{"formula": "dipalladium silicide", "sg": "P6̄2m, hexagonal", "case": "Be dissolved, element-rich limits at μ_i = μ_i(pure element) or where a vacancy formation energy reaches zero, other compounds neglected", "xc": "PBEsol on r2SCAN geometries", "remark": "the same calculation in r2SCAN missed its lab check; this route is in doubt", "equilibrium activation energy of diffusion by Pd vacancies, from its most stable site (Pd-rich) [eV]": 5.10, "equilibrium activation energy of diffusion by Pd vacancies, from its most stable site (Si-rich) [eV]": 1.56}